Computed values

cubic Ni3FeS4 [P-43m, #215] / DFT (PBEsol) / lowest optical phonon at the zone centre (negative if imaginary): 119.1 cm⁻¹
orthorhombic NiZrSb [Cmcm, #63] / r2SCAN+D3(BJ) / computed band gap: 0.0 eV
cubic Cu4RhMo [F-43m, #216] / SevenNet-l3i5 (machine-learned potential) / longitudinal speed of sound in a polycrystal: 5.399 km/s / transverse speed of sound in a polycrystal: 2.689 km/s / elastic Debye temperature: 387.1 K
orthorhombic HgCd3S4 [Amm2, #38], (010)-plane biaxial strain: +1.5%, cell clamped out of plane / Stillinger-Weber (force field) / energy relative to the unstrained cell: 6.102 meV/atom / mean in-plane stress, positive in tension: 2.292 GPa
monoclinic CsPH [C2/m, #12] / SCAN (remark: doubtful: it includes the strain energy of another functional's geometry) / formation energy: -0.4 eV/atom
cubic CoNb7 [Pm-3, #200] / mBEEF / density of states within about 0.2 eV of the Fermi level: 1.100 states/eV per atom
orthorhombic Ta2HfC [Cmmm, #65], Cmmm atomic arrangement with 44% mixed pairs / SevenNet-l3i5 (machine-learned potential) / formation energy: -0.3 eV/atom
Ni4AgSn2Sb [I4/mmm], on the lattice of Ni4InSn2Sb / DFT (r2SCAN) / computed band gap: 0.0 eV